First-principles data

At the r2SCAN+rVV10 level, C$_{16}$H$_{20}$Cl$_{2}$FeMnN$_{6}$O$_{2}$ [P$\bar{1}$] shows a rate of change of the band gap with pressure of -29.6 meV/GPa, a calculated band gap volume deformation potential of 0.45 eV, a calculated hydrostatic deformation potential of the lowest direct gap (dE/d ln V) of 0.46 eV, a volume dependence of the magnetic moment, ∂ln m/∂ln V of 0.00 and a bulk modulus of 15.3 GPa. According to r2SCAN+rVV10, La$_{3}$P [Pnma] has an EFG V$_{zz}$ (P) of -1.12 ×10²¹ V/m² and an asymmetry parameter η of the P EFG tensor of 0.35. According to r2SCAN meta-GGA, Y$_{5}$PS$_{5}$ [C2/m] has an average Bader volume of Y of 14.9 Å^3, an average Bader volume of P of 30.0 Å^3 and an average Bader volume of S of 30.4 Å^3. According to r2SCAN meta-GGA, NaGeSbO$_{5}$ [Pna2$_{1}$] has a calculated band gap of 3.3 eV. At the r2SCAN+rVV10 shifted to the HSE06 gap level, ZrSnF6 [Cmme] shows a threshold energy for direct absorption of 1 per micrometer of 5.35 eV, a calculated absorption threshold measured from the band-gap energy of 0.01 eV, a threshold energy for direct absorption of 10 per micrometer of 5.53 eV, a direct-transition absorption coefficient α(589 nm) of 0.00 per μm and a maximum theoretical PV efficiency for a 0.5-micrometer-thick absorber (direct absorption only) of 0.0 %. At the r2SCAN meta-GGA level, InCu$_{2}$K$_{3}$F$_{9}$ [C2/m] shows a first-neighbor distance r(Cu–F) of 2.00 Å, a first-neighbor distance r(In–F) of 2.06 Å and a first-neighbor distance r(K–F) of 2.72 Å. According to r2SCAN+U shifted to the HSE06 gap, MoFeSbO$_{6}$ [P4$_{2}$nm] has a calculated absorption threshold measured from the band-gap energy of 0.67 eV, a threshold energy for direct absorption of 10 per micrometer of 2.38 eV, a direct-transition absorption coefficient α(589 nm) of 2.2 per μm and a maximum theoretical PV efficiency for a 0.5-micrometer-thick absorber (direct absorption only) of 18.9 %. At the r2SCAN+rVV10 level, Sr$_{3}$As [R$\bar{3}$m] shows a volume-specific absorption cross-section σ$_{abs}$/V of a small sphere in H₂O (400–700 nm) of 27 μm²/μm³ and a volume-specific absorption cross-section σ$_{abs}$/V of a small sphere in H₂O (700–1350 nm) of 17 μm²/μm³.